Calculated properties

Ba2GeN in Pnma
functional: DFT-HSE06
calculated band gap: 0.00 eV

LiYW2O8 in P2/c, No. 13
functional: DFT-r2SCAN
distance between the nearest tungsten and oxygen atoms: 1.78 Å
distance between the nearest lithium and oxygen atoms: 2.03 Å
distance between the nearest yttrium and oxygen atoms: 2.22 Å

monoclinic K2TeCl6
functional: DFT-HSE06
calculated band gap: 3.43 eV

Eu(SeO3)Cl in Pnma, No. 62
functional: DFT-r2SCAN
Cl 3p orbital occupancy per atom: 5.5
VBM-referenced center of mass of the occupied Cl 3p partial DOS: -1.25 eV
O 2p orbital occupancy per atom: 4.8
VBM-referenced center of mass of the occupied O 2p partial DOS: -2.41 eV

Sr3ReH7 in P6_3/mmc, No. 194
functional: DFT-r2SCAN
Re 5d orbital occupancy per atom: 6.9
VBM-referenced center of mass of the occupied Re 5d partial DOS: -1.19 eV
H 1s orbital occupancy per atom: 1.4
VBM-referenced center of mass of the occupied H 1s partial DOS: -4.02 eV

ZnAs2O4 in P4_2/mbc, No. 135
functional: DFT-r2SCAN
Bader volume averaged over Zn sites: 8.5 Å^3
Bader volume averaged over As sites: 19.1 Å^3
Bader volume averaged over O sites: 13.3 Å^3

Ni2Rh in Immm, No. 71
functional: DFT-r2SCAN
bare conduction-electron plasma energy Ep: 6.11 eV
lowest of the three principal unscreened plasma energies: 5.54 eV
Q_LSP (−ε′/ε″) at 633 nm: 0.57
solar absorptivity of the opaque material: 26 %
T_lum (film thickness 10 nm): 15 %
hyperbolic bandwidth: 0.00 eV

Ta5Fe6Al in Immm
functional: DFT-r2SCAN
N(EF) including spin-orbit coupling: 0.60 per eV per atom
cohesive energy with SOC: 5.85 eV/atom